Simulation summary

PBEsol ΔSCF on r2SCAN+rVV10 geometries predicts that a Cl atom (bonded to Si) of intact adsorbed SiMe2Cl2 on bare Ir(111) slab (0.98 nm⁻² coverage) (remark: not checked against measurements; at best metastable, as a reacted form is lower; the hole is probably overscreened in this small cell; a charge-transfer final state, so the main line may lie higher) has a core-level Cl 2p3/2 binding-energy shift (relative to Cl bonded to Si in gaseous SiMe2Cl2, after adding the adsorbate-free surface's work function) of -0.44 eV.

ωB97M-V/C-PCM//B3LYP-D4 gives the aqueous reaction H2O2 + Zr(OH)(OSiH3)3 → Zr(OH)(OOH)(OSiH3)2 + SiH3(OH) (undissociated molecules at 1 mol/L in pure water, no explicit solvent) (remark: checked against only a few measurements) a G(products) − G(reactants) at 25 °C of 12.7 kJ/mol.